- Np2Tl2O7 [No. 12]: r²SCAN calculated minimum direct energy gap 1.20 eV, calculated SOC-corrected band gap 0.66 eV
- CrBaLiF6 [No. 14]: HSE06 calculated minimum direct energy gap 5.92 eV